DFT results

RPBE ΔSCF on r2SCAN+rVV10 geometries run on bare Cu(111), O atom (bonded to H and C, and to Cu of the surface) of intact adsorbed BuOH, coverage 1.14 per nm² (remark: its lab check passed, but had no case like this) finished: core-level O 1s binding energy (from the Fermi level, calibrated to one measured line) = 532.84 eV
collision theory for hard spheres 5 Å across run on gas-phase reaction in which HI adds oxidatively to the acetylacetonato complex Rh(acac)(CO) to produce RhH(acac)I(CO), acac: acetylacetonate (remark: not checked against measurements; no saddle was found, and the real rate may be far lower; may be far slower at low pressure) finished: log10 of an upper bound on the rate constant in cm³ molecule⁻¹ s⁻¹ (100 °C, high-pressure limit) = -9.6, log10 of an upper bound on the rate constant in cm³ molecule⁻¹ s⁻¹ (200 °C, high-pressure limit) = -9.6, log10 of an upper bound on the rate constant in cm³ molecule⁻¹ s⁻¹ (300 °C, high-pressure limit) = -9.5, log10 of an upper bound on the rate constant in cm³ molecule⁻¹ s⁻¹ (400 °C, high-pressure limit) = -9.5
ωB97M-V//ωB97X-D3(BJ) run on gaseous WOCl4(NHMe2), name: tetrachloro(dimethylamine)oxotungsten finished: change in the cation's energy on relaxing from the neutral's geometry (the cation is in loosely held pieces) = -1.84 eV, change in the anion's energy on relaxing from the neutral's geometry = -0.26 eV
LAK on r2SCAN geometries run on a-In-Ga-O (cation ratio In:Ga = 1:5), Ga atom (bonded to 4 O; 3.14 Å from the defect) at interstitial H (charge -1; as H on metal; nearest metals Ga at 1.7 Å, In at 2.3 Å, Ga at 2.5 Å, In at 2.8 Å and In at 3.1 Å) (remark: such values missed their lab check; a learned potential made the glass; usually not the lowest form at this charge) finished: quadrupole coupling C_Q of ⁷¹Ga = 25.7 MHz